First-principles data

## Ir$_{2}$Rh$_{3}$Pt$_{2}$ (space group #12)
r²SCAN results
volume: 14.3 Å³ per atom

## BaRu$_{2}$GeP (space group #107)
GGA-PBEsol results
remark: without LO-TO splitting
top optical phonon: 379 cm⁻¹

## Fe5GaAl4 (space group P4/mmm)
PBEsol+DMFT results
calculated band gap: 0.00 eV

## Si (silicon) (space group #12), (010)-plane biaxial strain: +2.4%
WC results
mean electron mass: 0.27 electron masses
experiment: unstrained Si (phase not stated): electron mass = 0.19 m_e (smallest effective mass)

## CaPbTeO$_{6}$ (space group #149)
r²SCAN results
energy of formation: -1.69 eV per atom

## cubic pyrochlore calcium pyrotantalate, -0.5% [110] uniaxial strain
DD-RSH-CAM results
calculated band gap: 4.55 eV

## Au$_{8}$Ag$_{3}$ (space group #12), (001)-plane biaxial strain: -1.5%
LDA results
density of states within about 0.4 eV of the Fermi level: 0.275 states/eV per atom

## Gd$_{3}$ZrO (space group #115)
HSE results
volume: 24.0 Å³ per atom